Task: estimate the r2SCAN+rVV10 result for the (100) surface plane of CsSCN (cesium thiocyanate) (space group Pnma) (terminated by S over CsC, from the bulk band edges).
Answer: ionization energy 5.82 eV

Q: What does HSE06 hybrid DFT give for Sr$_2$Co(BO$_3$)$_2$(20$\bar{1}$) (space group C2/m) (terminated by O over B, from the bulk band edges)?
A: The ionization energy is 7.09 eV.

Task: estimate the r2SCAN meta-GGA result for Ba$_2$CrO$_5$(001) (space group C2/m) (terminated by O over CrO, from the bulk band edges).
Answer: ionization energy 5.47 eV

Task: estimate the r2SCAN meta-GGA result for the (11$\bar{2}$0) surface plane of Ga(IO$_3$)$_3$ (gallium iodate) (space group P6$_3$) (terminated by a half-occupied layer of Ga over O, from the bulk band edges).
Answer: ionization energy 8.11 eV

Q: What does HSE06 hybrid DFT give for CuNbO$_3$(110) (space group C2/m) (terminated by O over O and NbO, from the bulk band edges)?
A: The ionization energy is 7.04 eV.

Q: What does HSE06 hybrid DFT give for ZrAuIn(110) (space group F$\bar{4}$3m) (terminated by ZrAuIn over ZrAuIn, from the bulk band edges)?
A: The ionization energy is 4.65 eV.

Q: What does HSE06 hybrid DFT give for the (101) surface of CuCdF4 (space group I4/mcm) (ending in F over Cu, from the bulk band edges)?
A: The ionization energy is 9.38 eV.

Task: estimate the r2SCAN+rVV10 result for HgCd$_3$Te$_4$(001) (space group P$\bar{4}$m2) (terminated by a half-occupied layer of Hg over Te, from the bulk band edges).
Answer: ionization energy 5.22 eV

Task: estimate the r2SCAN+rVV10 result for the (110) surface of MgCdZn2Te4 (space group I-42m) (ending in Zn2Te2 over MgCdTe2, from the bulk band edges).
Answer: ionization energy 5.70 eV

Task: estimate the r2SCAN+rVV10 result for Ba$_3$ZrS$_5$(110) (space group I4/mcm) (terminated by a half-occupied layer of Ba$_2$S$_2$ over BaS$_2$, from the bulk band edges).
Answer: ionization energy 4.59 eV

Task: estimate the HSE06 hybrid DFT result for the (120) surface of Bi2O2(TeO3) (space group Aem2) (ending in Te over BiO, from the bulk band edges).
Answer: ionization energy 5.64 eV

Q: What does HSE06 hybrid DFT give for AuGeP(100) (space group C2) (terminated by P over Ge, from the bulk band edges)?
A: The ionization energy is 5.21 eV.

Task: estimate the r2SCAN meta-GGA result for the (110) surface of InAl2N3 (space group Cmc21) (ending in InAlN over N, from the bulk band edges).
Answer: ionization energy 5.83 eV

Task: estimate the r2SCAN meta-GGA result for Ca$_4$N$_2$S(001) (space group Cmcm) (terminated by a half-occupied layer of CaS over Ca, from the bulk band edges).
Answer: ionization energy 2.63 eV

Task: estimate the r2SCAN+U result for the (110) surface plane of NiP$_2$O$_6$ (nickel metaphosphate) (space group C2/c) (terminated by Ni over a half-occupied layer of Ni and O, from the bulk band edges).
Answer: ionization energy 7.57 eV

Task: estimate the r2SCAN+U result for the (110) surface of Gd2NiO4 (space group I4/mmm) (ending in half a plane of O over Gd2NiO2, from the bulk band edges).
Answer: ionization energy 4.98 eV

Q: What does r2SCAN+U give for SrV(PO$_4$)$_2$(001) (space group C2/m) (terminated by a half-occupied layer of Sr over O, from the bulk band edges)?
A: The ionization energy is 4.26 eV.

Task: estimate the HSE06 hybrid DFT result for InRhO$_3$ perovskite(100) (terminated by 2 O over InO, from the bulk band edges).
Answer: ionization energy 5.80 eV

Q: What does HSE06 hybrid DFT give for the (210) surface of BaSeO4 (space group Pnma) (ending in O over O and 2 O, from the bulk band edges)?
A: The ionization energy is 8.98 eV.

Task: estimate the HSE06 hybrid DFT result for the (001) surface plane of BaTi$_2$O$_5$ (barium dititanate) (space group C2/m) (terminated by a half-occupied layer of Ba over O, from the bulk band edges).
Answer: ionization energy 5.13 eV

Task: estimate the HSE06 hybrid DFT result for Ga$_2$SiTe(101) (space group I$\bar{4}$2d) (terminated by a half-occupied layer of Ga over Te, from the bulk band edges).
Answer: ionization energy 4.88 eV

Task: estimate the r2SCAN meta-GGA result for SrYBS$_4$(001) (space group P2$_1$/m) (terminated by Sr over S, from the bulk band edges).
Answer: ionization energy 3.32 eV

Task: estimate the r2SCAN meta-GGA result for the (11-1) surface of ZrTiO4 (space group P2/c) (ending in 2 O over O, from the bulk band edges).
Answer: ionization energy 7.68 eV

Q: What does r2SCAN+rVV10 give for C$_{12}$H$_8$Ag$_2$FeN$_8$(010) (space group C2/c) (terminated by a half-occupied layer of H over 2 C, 2 N, a half-occupied layer of H and 2 C, from the bulk band edges)?
A: The ionization energy is 4.95 eV.

Q: What does HSE06 hybrid DFT give for LiLa$_2$HO$_3$(011) (space group Immm) (terminated by a half-occupied layer of LiH over O, from the bulk band edges)?
A: The ionization energy is 5.34 eV.

Q: What does r2SCAN meta-GGA give for LiBeAs(001) (space group P4/nmm) (terminated by Li over As, from the bulk band edges)?
A: The ionization energy is 3.20 eV.

Q: What does HSE06 hybrid DFT give for the (101) surface of Ag2CuAsS4 (space group I-4) (ending in half a plane of Ag over S and Cu, from the bulk band edges)?
A: The ionization energy is 5.79 eV.

Q: What does HSE06 hybrid DFT give for Ga$_3$Al$_2$P$_3$S$_3$(010) (space group Pmm2) (terminated by S over Al, from the bulk band edges)?
A: The ionization energy is 7.07 eV.

Task: estimate the HSE06 hybrid DFT result for the ($\bar{1}$11) surface plane of BaSb$_2$F$_{12}$ (barium hexafluoroantimonate) (space group P$\bar{1}$) (terminated by F over a half-occupied layer of F, F, Sb, F, 2 F and Ba, from the bulk band edges).
Answer: ionization energy 11.95 eV

Task: estimate the r2SCAN meta-GGA result for CuAuGa$_2$O$_4$(10$\bar{1}$2) (space group P$\bar{6}$m2) (terminated by a half-occupied layer of O over AuO, from the bulk band edges).
Answer: ionization energy 5.83 eV

Task: estimate the r2SCAN meta-GGA result for Zr$_2$Pt$_2$GaBi(101) (space group I$\bar{4}$2d) (terminated by a half-occupied layer of Pt over ZrBi, from the bulk band edges).
Answer: ionization energy 4.33 eV

Task: estimate the HSE06 hybrid DFT result for Ga$_4$Sb$_3$As(210) (space group P$\bar{4}$3m) (terminated by a half-occupied layer of SbAs over Ga, from the bulk band edges).
Answer: ionization energy 4.85 eV